DFT results

When Sc₃IrPt₂ (#12) is calculated with HISS (remark: doubtful: the cells may differ in a second way, such as a distortion that only some of them made, so their differences needn't come from the stated change), the mean density of states in a window of roughly ±0.4 eV centred on EF is 0.414 states/eV per atom.
When Cu₅NiSn₂ (#139) is calculated with vdW-DF2, the mean density of states in a window of roughly ±0.4 eV centred on EF is 0.463 states/eV per atom.